Task: estimate the ωB97M-V/SMD//B3LYP-D4 result for the Ta–O bond-breaking step in the wet etching of Ta<sub>2</sub>O<sub>5</sub> (modeled by the TaO(OH)<sub>2</sub>-OTaO(OH)<sub>2</sub> cluster) by CH3COOH(aq) (3 additional explicit waters, etchant concentration 1 mol L⁻¹, via initial coordination of the entering ligand to the metal, not the lowest route located) (remark: this method missed its lab check; the metal has fewer neighbors than in many solids, so may react far more easily than its film; the metal may hold too few waters; ωB97M-V's barriers on metals are below measured ones; forms with a further bridge, which can be much lower, were left out).
Answer: Gibbs energy barrier at 25 °C (largest rise from the reactants or any minimum reached first) 53.4 kJ/mol

Q: What does r²SCAN give for S migration by the interstitial mechanism in WC [P-6m2] (at rest S takes a site of C and pushes that atom out, at the highest saddle for diffusion in three dimensions, S next to 3 W and 6 C) (remark: rough, from a coarse k-mesh)?
A: The relaxation volume is 17.9 Å³.